Computed values

Calculations on LaNiON [Pmmm] with r2SCAN+rVV10 yield a density of states within about 0.4 eV of the Fermi level of 0.485 states/eV per atom and an energy of mixing from LaNiO2 and LaNiN2 in the P4/mmm structure of -26.03 meV/atom.
Calculations on Ag5Sn [P-62m] (+1% biaxial strain in the (0001) plane) with r2SCAN yield a lowest optical phonon at the zone centre (negative if imaginary) of 63.48 cm⁻¹.
Calculations on BeZnI3Br [P1] with SevenNet-l3i5+D3(BJ) (machine-learned potential) yield a bulk modulus of 10 GPa.
Calculations on cubic cadmium(II) sulfide [F-43m] (+1% [001] uniaxial strain, lateral dimensions fixed) with HSE06 yield a calculated band gap of 1.86 eV. In experiments on unstrained CdS (sphalerite, F-43m), the band gap is 2.4 eV.
With HSE06, we obtain for monoclinic Ba2LuZrO6 [C2/m] a calculated band gap of 0.00 eV.
Calculations on Li3Sb [Fm-3m] (+1% biaxial strain in the (001) plane) with G0W0+BSE yield a refractive index at 589 nm with excitons of 3.735.
With PET-OMat-S (machine-learned potential), we obtain for NbPt2Ge3 [Pm] a shear modulus (Hill average) of 42.53 GPa, a Young's modulus (Hill average) of 113.3 GPa, a Poisson's ratio (Hill average) of 0.332, a longitudinal speed of sound in a polycrystal of 3.897 km/s, a transverse speed of sound in a polycrystal of 1.955 km/s and an elastic Debye temperature of 251.8 K.
With LDA, we obtain for tetragonal VPd2Au [P4/mmm] a lowest optical phonon at the zone centre (negative if imaginary) of 77.92 cm⁻¹.
With r2SCAN+SOC, we obtain for orthorhombic AgSi [Immm] a volume of 17.8 Å³/atom.
With EAM (force field), we obtain for tetragonal Ti2CuPd5 [I4/mmm] (biaxial ε∥ = -3.6%, (001) plane) a volume of 15.1 Å³/atom.
Calculations on CaCu3B [P4mm] with PBEsol yield an elastic constant C33 of 211.4 GPa, an elastic constant C44 of 20.91 GPa, a Poisson's ratio (Hill average) of 0.352, a longitudinal speed of sound in a polycrystal of 5.199 km/s, a transverse speed of sound in a polycrystal of 2.486 km/s and an elastic Debye temperature of 348.9 K.
Calculations on Zr2PtS6 [P-3m1] (+1% uniaxial strain along [1-100]) with r2SCAN+D3(BJ) yield a lowest optical phonon at the zone centre (negative if imaginary) of 26.89 cm⁻¹.